First-principles data

r2SCAN+SOC predicts that TiVRhIn [F-43m] has a spin-only magnetisation of 0.55 T. r2SCAN+SOC predicts that tetragonal Fe₂Ge₂Mn₂TaV [P4̄m2, no. 115] has a spin-only magnetisation of 0.89 T. r2SCAN+SOC predicts that VMn2Ru [F-43m] has a spin-only magnetisation of 0.46 T. r2SCAN+SOC predicts that MnFe3 [Fm-3m] has a spin-only magnetisation of 2.71 T.